{"compound": "PbSi3C2Ge2", "space_group": "Cm", "method": "GFN1-xTB (tight binding)", "density of states within about 0.2 eV of the Fermi level [states/eV per atom]": 0.164}
{"compound": "AlGaIn2O6", "space_group": "Cm", "method": "GGA-PBE", "volume [Å³/atom]": 12.2}
{"compound": "VSe2", "system": "atomically thin sheet", "method": "GGA-PBEsol", "net moment [μB/atom]": 0.31}
{"compound": "Zn6SnO8", "space_group": "Fm-3m", "method": "WC", "computed smallest direct gap [eV]": 1.207}
{"compound": "Ga4AlAs4Sb", "space_group": "Imm2", "method": "GFN1-xTB (tight binding)", "volume [Å³/atom]": 24.5}
{"compound": "MgKCO3F", "space_group": "P-6m2", "method": "GGA-PBE", "mean electron mass [m_e]": 0.53}
{"compound": "Rh2LaAs2", "space_group": "P4/nmm", "system": "ε_biax = -1.5% in the (001) plane", "method": "PW91", "density of states within about 0.2 eV of the Fermi level [states/eV per atom]": 0.619}
{"compound": "ScLiTe2", "space_group": "R3m", "method": "SevenNet-0 (machine-learned potential)", "lowest optical phonon at the zone centre (negative if imaginary) [cm⁻¹]": 40.97}
{"compound": "SnNiTl2Te4", "space_group": "I-42m", "method": "r²SCAN", "remark": "doubtful: it relaxed to a cell whose proportions differ from the given one's by over 8%", "largest spin moment on one atom [μB]": 1.178}
{"compound": "NbSe2", "system": "atomically thin sheet, ε_biax = +3.6% in plane", "method": "GGA-PBE", "density of states within about 0.2 eV of the Fermi level [states/eV per atom]": 1.005, "energy relative to the unstrained cell [meV/atom]": 29.88, "mean in-plane stress, positive in tension [N/m]": 3.681}
{"compound": "ZnHgCd2Se4", "space_group": "P3m1", "method": "SevenNet-0 (machine-learned potential)", "volume [Å³/atom]": 28.6}
{"compound": "AuCl", "space_group": "P42/ncm", "method": "rev-vdW-DF2", "computed smallest direct gap [eV]": 1.730}
{"compound": "hexagonal LiO", "space_group": "P63/mmc", "system": "-0.8% uniaxial strain parallel to [11-20]", "method": "PET-OMat-S (machine-learned potential)", "energy relative to the unstrained cell [meV/atom]": 0.265, "uniaxial stress, positive in tension [GPa]": -1.235}
{"compound": "CuKH2O2", "space_group": "Amm2", "system": "at p = 6 GPa", "method": "PET-MAD-S 1.6 (machine-learned potential)", "volume [Å³/atom]": 10.2}
{"compound": "Al2GaInO6", "space_group": "Cm", "method": "GGA-PBEsol", "volume [Å³/atom]": 11.0}
{"compound": "SnSiO4", "space_group": "Pc", "system": "+1.5% biaxial strain in the (001) plane", "method": "r²SCAN", "energy relative to the unstrained cell [meV/atom]": 0.268, "mean in-plane stress, positive in tension [GPa]": 0.437}